With r2SCAN+rVV10, we obtain for a Si atom (in Cl3Si; bonded to 3 Cl, and to N of the surface) of the adsorbed product of the step N-H* + SiCl4 → N-SiCl3* + HCl on TiN(111) with NH adsorbed at 100% of the lattice positions that the next N atoms would occupy (areal coverage of 1.08 per square nanometer) (remark: an idealized termination; the product may have lower forms) a bond length Si-Cl of 2.08 Å, a bond length Si-N (to the surface) of 1.66 Å and a height above the adsorbate-free surface's top heavy atom of 1.8 Å.